DFT results

With Boltzmann equation in r²SCAN, we obtain for the lutetium aluminum oxide LuAlO₃ [Pnma, #62] (temperature: 350) a lattice thermal conductivity (κxx + κyy + κzz)/3 at 350 K (r2SCAN, BTE) of 9.22 W/mK, a smallest eigenvalue of the κL tensor at 350 K (r2SCAN-BTE) of 8.57 W/mK, a lattice thermal conductivity anisotropy ratio κ_max/κ_min at 350 K (BTE, r2SCAN) of 1.12, a mean phonon Γ/ω at 350 K (r2SCAN BTE) of 1.68 % and a fractional contribution of intermode tunnelling to κph at T = 350 K from the phonon Boltzmann equation in r2SCAN of 6.41 %.